DFT results

rVV10 predicts that tellurium disulfide (TeS2) (No. 5) (strained +2.25% in shear between [001] and [010]) (remark: doubtful: it relaxed to a cell whose proportions differ from the given one's by over 8%) has an energy relative to the unstrained cell of 1.174 meV/atom and a shear stress of 0.620 GPa. optB88-vdW predicts that LaYCu2S4 (No. 164) (biaxially strained by +0.75% in the (11-20) plane) has an energy relative to the unstrained cell of 1.133 meV/atom and a mean in-plane stress, positive in tension of 0.828 GPa. PET-OMat-S (machine-learned potential) predicts that Mg6SeTe5 (No. 146) (+3% biaxial (10-10) strain at constant perpendicular cell length) has an energy relative to the unstrained cell of 14.32 meV/atom and a mean in-plane stress, positive in tension of 2.147 GPa. r²SCAN-L predicts that Ba4BiAsO8 (Cmmm) (+1.5% uniaxial strain along [100]) has an energy relative to the unstrained cell of 1.264 meV/atom and a uniaxial stress, positive in tension of 1.817 GPa.